Ca/Si co-substituted wurtzite AlN with cation-site fractions of 8.33% Ca and 8.33% Si, (0001) monodomain film, in-plane biaxial strain -2%, a single quasi-random Al<sub>40</sub>Ca<sub>4</sub>Si<sub>4</sub>N<sub>48</sub> configuration / r2SCAN meta-GGA (remark: not checked against measurements) / stiffness tensor element c<sub>11</sub>: 387 GPa / stiffness tensor element c<sub>12</sub>: 155 GPa / stiffness tensor element c<sub>13</sub>: 113 GPa / stiffness tensor element c<sub>33</sub>: 380 GPa / stiffness tensor element c<sub>44</sub>: 95 GPa
Ru(0001) surface with a full monolayer of hydrogen adsorbed at fcc sites, reaction SiMe3(NMe2) → SiMe3* + NMe2* (SiMe3(NMe2) = (dimethylamino)trimethylsilane), supercell area of 1.01 nm² / RPBE//r²SCAN+rVV10 (remark: not checked against measurements) / energy of the adsorbed products relative to the separated reactants: 2.38 eV
α-aluminum oxide, Ga-F pair (GaAl–FO), charge +1, atom: O with 3 Al at 1.88 to 1.98 Å and 1 Ga at 1.89 Å, 1.9 Å from the defect / HSE06 ΔSCF on r²SCAN geometries (remark: such values missed their lab check) / binding-energy shift of the O 1s photoemission peak from its position in the defect-free material: 0.67 eV
SiMe4 adsorbed on W(110), with half a layer of O in threefold hollows (2×1), intact molecule, surface coverage 0.88 nm^-2 / r²SCAN+rVV10 / Q<sub>Bader</sub>(adsorbate), net: -0.01 e / change in surface work function due to the adsorbate: -0.27 eV
hydrogenated amorphous silicon nitride (SiN:H) with 20% H (modelled as Si44N62H26), reaction Si-H + H2S → Si-SH + H2 of one molecule with one Si-H bond, at one 1.48 Å bond picked as typical, with the attacked Si bonded to 2 H and 2 N, and the leaving H to 1 Si / PBE0-D3(BJ) on r²SCAN+rVV10 geometries (remark: barely checked against measurements; the glass is a bond-switching model; other bonds change too; probably about 0.2 eV too low, to judge by coupled cluster on molecules; includes the molecule's move from another atom, where it may react more easily) / E<sub>act</sub> with respect to the molecule's most favorable state next to the bond: 1.17 eV
gas-phase oxidative-addition pathway from Rh(CH<sub>2</sub>CHCH<sub>2</sub>)(CO)<sub>2</sub> + Si<sub>2</sub>H<sub>6</sub> to Rh(CH<sub>2</sub>CHCH<sub>2</sub>)(SiH<sub>3</sub>)<sub>2</sub>(CO)<sub>2</sub> / ωB97X-D3(BJ) / Δ<sub>r</sub>S(298 K, 1 bar): -175.2 J/(mol K) / ΣZPE(products) − ΣZPE(reactants): 11.4 kJ/mol
wurtzite GaN with Yb on 33.3% of the cation sites, stress-free, one quasi-random Ga32Yb16N48 cell / HSE06 hybrid DFT (remark: not checked against measurements) / c-axis longitudinal speed of sound under open-circuit conditions: 5.74 km/s
SiCl<sub>3</sub>OC(CH<sub>3</sub>)(CHC(CH<sub>3</sub>)(O))_ad → acac_ad + SiCl<sub>3</sub>_ad on NiSi<sub>2</sub>(111) (Si termination), acac: acetylacetonate / harmonic transition-state theory on RPBE//rev-vdW-DF2 (remark: a lower, chelated state may have been missed; only an estimate, as no saddle converged) / log₁₀ of the forward rate constant k<sub>f</sub> (s⁻¹) at 200 °C: -1.2 / log₁₀ of the forward rate constant k<sub>f</sub> (s⁻¹) at 300 °C: 1.3 / log₁₀ of the forward rate constant k<sub>f</sub> (s⁻¹) at 400 °C: 3.1
the reaction AlH3(N(CH3)3)* → AlH2(N(CH3)3)* + H* on Al-terminated γ-TiAl(110) / rev-vdW-DF2 (remark: this method missed its lab check) / forward activation barrier from the adsorbed reactant: 0.22 eV / E<sub>TS</sub> relative to the gas-phase reactant: -1.68 eV
AlMe3 adsorbed on fluorinated bixbyite Y2O3(111), with 3.1 bridging F per nm², intact molecule, surface coverage 0.52 nm^-2 / r²SCAN+rVV10 / minimum C-Y distance between adsorbate C and surface Y: 2.71 angstrom / minimum Al-O distance between adsorbate Al and surface O: 1.82 angstrom / largest change in Al-C bond length on adsorption: 0.095 angstrom / largest change in C-H bond length on adsorption: 0.012 angstrom
gaseous c-Si5H10, name: cyclopentasilane / r²SCAN-D4//ωB97X-D3(BJ) (remark: not checked against measurements) / VDE of the anion: 0.79 eV
InGaZnO<sub>4</sub> with an amorphous structure, Zn atom (bonded to 5 O; 3.64 Å from the defect) at interstitial H (charge -1; as a hydroxyl; nearest metals Zn at 2.4 Å, Zn at 2.5 Å, Ga at 2.5 Å, Ga at 2.5 Å and In at 2.8 Å) / LAK on r²SCAN geometries (remark: such values missed their lab check; a learned potential made the glass; metals trap two of the electrons, and in HSE06 such forms are almost never as stable as charge +1) / ⁶⁷Zn NMR quadrupolar coupling parameter C_Q: 31.8 MHz
Cl_O defect in a-In-Ga-O (In/Ga = 1/1), O site, originally CN = 3 with r(O–Ga) = 1.85, 1.88, 2.04 Å, E<sub>C</sub> − E<sub>F</sub> = 0, w.r.t. ½Cl<sub>2</sub> and ½O<sub>2</sub> / r2SCAN meta-GGA (remark: a learned potential made the glass; not checked against measurements; one site in one model) / formation energy in charge state +1: 1.88 eV
the reaction MoF* + H* → Mo* + HF* on Mo(111) / harmonic transition-state theory on r²SCAN+rVV10//rev-vdW-DF2 (remark: the same calculation in rev-vdW-DF2 missed its lab check on barriers; the saddle is only one stage's, and another may be higher; DFT didn't follow the whole path) / log10(k<sub>f</sub>/s⁻¹) at 200 °C, per site at unit coverages: -10.6 / log10(k<sub>f</sub>/s⁻¹) at 300 °C, per site at unit coverages: -6.4 / log10(k<sub>f</sub>/s⁻¹) at 400 °C, per site at unit coverages: -3.4 / log10 of the backward rate constant in site⁻¹ s⁻¹ at 300 °C and unit coverages: 11.0
α-cristobalite SiO2(101) with 4.9 single silanols per nm², surface O atom (bonded to Si, and to Si of the adsorbate; 0.4 Å below the adsorbate-free surface's top heavy atom) beside the adsorbed product of the step O-H* + Si(OEt)4 → O-Si(OEt)3* + EtOH, coverage 0.61 per nm² / r²SCAN on r²SCAN+rVV10 geometries (remark: the product may have lower forms) / ground-state Bader charge of O: -1.63 e / final-state Bader charge of O, including the core-hole charge: -0.91 e
clean TiN(100), reaction [C2H6N]* + Ru(C6H6)(chd) → [C2H6N]Ru(C6H6)* + chd (Ru(C6H6)(chd) = (benzene)(1,3-cyclohexadiene)ruthenium) at a full inhibitor layer of bis(dimethylamino)dimethylsilane (bound by SiMe2(NMe2)2 → SiC4H12N* + C2H6N*; 1.1 per nm²), less one molecule per cell,, supercell area of 1.78 nm² / r²SCAN+rVV10 (remark: not checked against measurements; from a constrained structure, not a true saddle; its electronic state is in doubt) / transition-state energy relative to the separated reactants: 2.95 eV / barrier height measured from the adsorbed state: 3.92 eV
wz-Ga<sub>0.75</sub>Sc<sub>0.25</sub>N with a cation-site Y concentration of 8.33%, zero stress, single Ga<sub>32</sub>Sc<sub>12</sub>Y<sub>4</sub>N<sub>48</sub> SQS, homogeneous polarization switching via the nonpolar h-BN-like phase / r²SCAN+rVV10 / P<sub>sp</sub> (half the switching charge along c): 112.8 μC cm⁻² / mean displacement of the anion sublattice relative to the cation sublattice: 1.164 angstrom / average effective charge carried by an anion during switching: -3.02 e
NH<sub>3</sub>* + Cl* → NH<sub>2</sub>* + HCl* on Al-terminated Al<sub>3</sub>Ta(110) / harmonic transition-state theory on optB88-vdW//rev-vdW-DF2 (remark: the same calculation in rev-vdW-DF2 missed its lab check on barriers) / log10 of the backward rate constant in site⁻¹ s⁻¹ at 300 °C and unit coverages: 9.0
β-ZrF<sub>4</sub> (100) surface, reaction Zr(CH3)3* + F* + CH4(g) → Zr(CH3)4* + HF(g) at a top Zr atom (originally bonded to 6 F), cell area 1.54 nm² / HSE06-D3(BJ)//r²SCAN+rVV10 (remark: not checked against measurements) / reaction energy of the ligand's uptake: 2.96 eV
aqueous cleavage of the Si-N bond of Si(NHSiH3)3-NH2 (a cluster model of silicon nitride) by HO2⁻ (keeping its O-O bond), with 3 extra explicit water molecules and 1 M etchant, via an associative route / LC-ωPBE-D3(BJ)/SMD//B3LYP-D4 (remark: this method missed its lab check) / ΔG(INT3, adduct) vs. separated reactants at 25 °C: 30.5 kJ/mol / G(TS4) − G(separated reactants) for Si-N cleavage at 25 °C: 42.0 kJ/mol / ΔG(separated reactants → product complex) at 25 °C: -19.0 kJ/mol
oxygen vacancy in amorphous In–Ga–Zn–O (In:Ga:Zn = 3:2:1), averaged across sites / r2SCAN meta-GGA (remark: a learned potential made the glass; not checked against measurements) / minimum one-hop energy barrier for vacancy migration, charge +2: 0.61 eV
short-circuited Pt(001)/BaTiO<sub>3</sub>(001)/Pt(001) capacitor with a tetragonal P4mm film, 25 cation planes thick, ending in TiO2, fcc Pt strained to fit the film, abrupt single-domain model, at the interface that the polarization points toward / r²SCAN+rVV10 (remark: not checked against measurements) / areal density of O(film)–Pt(electrode) contacts: 12.7 per nm² / minimum O(film)–Pt(electrode) interatomic distance d<sub>min</sub>: 2.14 angstrom / average length of interfacial contacts between O atoms of the film and Pt atoms of the electrode: 2.14 angstrom / areal density of Ti(film)–Pt(electrode) contacts: 25.4 per nm² / minimum Ti(film)–Pt(electrode) interatomic distance d<sub>min</sub>: 2.82 angstrom / average length of interfacial contacts between Ti atoms of the film and Pt atoms of the electrode: 2.82 angstrom
rutile TiO2 with 4 interstitial H and 1 Ti vacancy in 8 formula units, lowest arrangement found, stress-free, space group P1 / DD-PBE0 on r²SCAN+rVV10 geometries (remark: not checked against measurements) / computed E<sub>gap</sub>: 3.74 eV
gaseous RuH(NHSi(NH2)3)(C2H5)Cp(CO) / ωB97X-D3(BJ) (remark: a species has a lower, rearranged form) / total dipole moment: 2.71 D